DFT results

(100) Al2 Co1 Cu1 Ru2 surface (Cmmm), 6.2 Å thick film by WC (remark: doubtful: it includes the strain energy of another functional's geometry) → surface energy σ 2.6 J m-2
rock-salt CsCl (Fm-3m), (001) surface, 13.8 Å film by WC (remark: doubtful: it includes the strain energy of another functional's geometry) → surface energy σ 0.1 J m-2
(110) Al1 Ga1 Ni1 Ru1 surface (P4mm), 8.4 Å thick film by PBE (remark: doubtful: it includes the strain energy of another functional's geometry) → surface energy σ 1.6 J m-2
HfWN2 (P-6m2), (11-20) surface, 7.3 Å film by PET-OMat-S (machine-learned potential) → surface energy σ 2.0 J m-2